According to r²SCAN, the calcium rhodium zinc germanide Ca$_{2}$Rh$_{4}$ZnGe$_{3}$ (space group P$\bar{4}$m2) has a colour CIELAB (L*) of 80, a colour CIELAB (a*) of 1, a colour CIELAB (b*) of 4 and a colour CIELAB (C*) of 4.
According to r²SCAN, the palladium aluminum iridium oxide PdAlIrO$_{6}$ (space group P$\bar{3}$1c) has an electrons per atom (filled shells, O 2p) of 4.9 and a band centre from the Fermi level (filled shells, O 2p) of -4.14 eV.
At the r²SCAN level, the lanthanum gallium silicide La$_{4}$Ga$_{2}$Si$_{5}$ (space group P2/m) shows a formation energy of -0.70 eV/atom.
According to r²SCAN, Sc4HfN4 (space group I4/m) (remark: metallic, and in good metals electrons carry most of the heat) has a bulk over shear modulus of 1.41, a longitudinal sound speed of 7.63 km/s, a transverse sound speed of 4.61 km/s, a mean sound speed of 5.09 km/s, a Debye temperature of 648 K and a minimum lattice thermal conductivity of 1.7 W/(m K).
At the r²SCAN level, intermetallic Ru$_{3}$AuAl$_{4}$ (space group Pmmm) shows a volume of 13.7 Å³/atom.
According to r²SCAN, intermetallic YGa$_{3}$Al$_{2}$ (space group C2/c) has a nearest neighbours (Ga–Ga) of 2.54 Å, a nearest neighbours (Ga–Al) of 2.61 Å and a nearest neighbours (Y–Ga) of 3.01 Å.
According to r²SCAN, Sc3Zr (space group Imm2) has an absorption of a small sphere in water (400 to 700 nm) of 15 μm²/μm³ and an absorption of a small sphere in water (700 to 1350 nm) of 5.5 μm²/μm³.
According to r2SCAN+rVV10, Y3Sb2Se (space group P-3m1) has a formation energy of -1.62 eV/atom.